Calculated properties

LAK on r²SCAN geometries gives the F-43m phase of InP with Be-for-In substitution at 6.25% of the In positions (doping level 1.2×10²¹ cm⁻³) (periodic dopant array, charge state q = 0, cell fixed to the undoped r2SCAN+rVV10 lattice, no SOC) (remark: not checked against measurements) a penetration of the Fermi level into the valence band of 0.249 eV and a depth of E_F below the CB edge of 1.843 eV.
HSE06 on r²SCAN geometries predicts that Ga-substituted 4H-SiC (P63mc, 2.08% of Si atoms replaced, dopant density 1.0×10²¹ cm⁻³) (neutral dopant in a periodic supercell, hexagonal site with 4 C neighbors, undoped r2SCAN lattice parameters, 3m site symmetry, without SOC) (remark: not checked against measurements; another form is close in energy, and other methods may prefer it) has a Fermi level position below the VBM in a rigid-band model of the undoped host with the same number of holes of 0.169 eV and a Fermi-level DOS of the undoped crystal in the rigid-band approximation (RBA) at the same hole density p of 9e+21 per eV per cm³.
LAK on r²SCAN geometries predicts that Si3Ge (P-4m2) doped with aluminum to 1.9×10²⁰ cm⁻³ (1.56% of the germanium sites) (long-range-ordered alloy, regularly spaced neutral dopants, constrained to the pristine r2SCAN cell, no SO coupling) (remark: not checked against measurements) has a penetration of the Fermi level into the valence band of 0.110 eV and a depth of E_F below the CB edge of 1.011 eV.
TASK on r²SCAN geometries predicts that GaAs (F-43m) with Si on 1.56% of the As sites (3.4×10²⁰ cm⁻³) (periodic array of neutral dopants, at the undoped r2SCAN lattice, no spin-orbit coupling) (remark: not checked against measurements) has a Fermi level position below the VBM in a rigid-band model of the undoped host with the same number of holes of 0.151 eV and a Fermi-level DOS of the undoped crystal in the rigid-band approximation (RBA) at the same hole density p of 3.5e+21 per eV per cm³.
LAK on r²SCAN geometries gives cubic SiC (3C, F-43m) with 3.12% of the silicon atoms replaced by aluminum (1.5×10²¹ cm⁻³) (regularly spaced neutral dopants, constrained to the pristine r2SCAN cell, no SO coupling) (remark: not checked against measurements) a Fermi energy measured down from the top of the valence band in the dopant-free host with as many holes and a uniform neutralizing background of 0.162 eV.
TASK on r²SCAN geometries predicts that GaAs (F-43m) with Be on 3.7% of the Ga sites (8.1×10²⁰ cm⁻³) (periodic array of neutral dopants, at the undoped r2SCAN lattice, no spin-orbit coupling) (remark: not checked against measurements) has a penetration of the Fermi level into the valence band of 0.257 eV and a depth of E_F below the CB edge of 1.823 eV.
LAK on r²SCAN geometries predicts that heavily doped Ge (Fd-3m) with In substituting for 0.463% of the host atoms (2.0×10²⁰ cm⁻³) (periodic arrangement of neutral dopant atoms, undoped bulk r2SCAN cell dimensions, without spin-orbit coupling, E_CBM evaluated at L) (remark: not checked against measurements) has a Fermi level position below the VBM in a rigid-band model of the undoped host with the same number of holes of 0.150 eV and a Fermi-level DOS of the undoped crystal in the rigid-band approximation (RBA) at the same hole density p of 2.1e+21 per eV per cm³.
r²SCAN predicts that the F-43m InP host with carbon incorporated at 1.56% of the phosphorus lattice positions (3.1×10²⁰ cm⁻³) (periodic dopant array, charge state q = 0, cell fixed to the undoped r2SCAN+rVV10 lattice, no SOC) (remark: not checked against measurements) has a penetration of the Fermi level into the valence band of 0.109 eV and a depth of E_F below the CB edge of 1.135 eV.